First-principles data

Within r2SCAN+rVV10, CsLi2TlCl6 in Cm, #8 is found to have a distance to the next valence band of 0.06 eV.

C18H14Br4N2O6 in P-1, #2 was studied in r2SCAN+rVV10, where its distance to the next valence band equals 0.02 eV.

Within r2SCAN+rVV10, Ba4Te3S in Pmmm, #47 is found to have a distance to the next valence band of 0.00 eV.

Within r2SCAN+rVV10, Ba3SrCl8 in I4/mmm, #139 is found to have a distance to the next valence band of 0.00 eV.